First-principles data

## tetragonal intermetallic Sc3Co2Ni [#123]
r²SCAN results
interband contribution to ε_2 at 0.5 eV: 17
interband contribution to ε_2 at 0.75 eV: 18
interband contribution to ε_2 at 1 eV: 21
interband contribution to ε_2 at 1.25 eV: 17
interband contribution to ε_2 at 1.5 eV: 15
interband contribution to ε_2 at 2 eV: 12

## orthorhombic intermetallic LaIrGa [#62]
r²SCAN results
interband contribution to ε_2 at 3 eV: 14
interband contribution to ε_2 at 5 eV: 11

## tetragonal intermetallic Pt4Cu4Au5 [#87]
r²SCAN results
interband contribution to ε_2 at 3 eV: 10
interband contribution to ε_2 at 5 eV: 5.5

## Y8SiAs3Te4 [R-3m]
r2SCAN+rVV10 results
interband contribution to ε_2 at 0.5 eV: 0.89
interband contribution to ε_2 at 0.75 eV: 0.81
interband contribution to ε_2 at 1 eV: 0.75
interband contribution to ε_2 at 1.25 eV: 3.4
interband contribution to ε_2 at 1.5 eV: 3.8
interband contribution to ε_2 at 2 eV: 6.6

## tetragonal AgSbSeS [#123]
r²SCAN results
interband contribution to ε_2 at 3 eV: 6.9
interband contribution to ε_2 at 5 eV: 7.7

## monoclinic La4Sb2PN2 [#12]
r2SCAN+rVV10 results
interband contribution to ε_2 at 3 eV: 8.4
interband contribution to ε_2 at 5 eV: 8.2

## tetragonal intermetallic La2AuZn4Al3 [#115]
r²SCAN results
interband contribution to ε_2 at 3 eV: 12
interband contribution to ε_2 at 5 eV: 8.5

## monoclinic Au2PoS [#8]
r2SCAN+rVV10 results
interband contribution to ε_2 at 3 eV: 6.4
interband contribution to ε_2 at 5 eV: 10

## ScMgZr2N [P4/mmm]
r²SCAN results
interband contribution to ε_2 at 0.5 eV: 6.9
interband contribution to ε_2 at 0.75 eV: 13
interband contribution to ε_2 at 1 eV: 28
interband contribution to ε_2 at 1.25 eV: 26
interband contribution to ε_2 at 1.5 eV: 22
interband contribution to ε_2 at 2 eV: 16

## rhombohedral nickel gold sulfide (NiAuS2) [#166]
r²SCAN results
interband contribution to ε_2 at 0.5 eV: 11
interband contribution to ε_2 at 0.75 eV: 5.4
interband contribution to ε_2 at 1 eV: 12
interband contribution to ε_2 at 1.25 eV: 27
interband contribution to ε_2 at 1.5 eV: 11
interband contribution to ε_2 at 2 eV: 9.8

## orthorhombic yttrium nickel silicide (YNi4Si) [#65]
r²SCAN results
interband contribution to ε_2 at 3 eV: 9.0
interband contribution to ε_2 at 5 eV: 5.9

## Na3Zn4F12 [Im-3]
r²SCAN results
interband contribution to ε_2 at 0.5 eV: 2.2
interband contribution to ε_2 at 0.75 eV: 0.49
interband contribution to ε_2 at 1 eV: 0.19
interband contribution to ε_2 at 1.25 eV: 0.27
interband contribution to ε_2 at 1.5 eV: 0.29
interband contribution to ε_2 at 2 eV: 0.51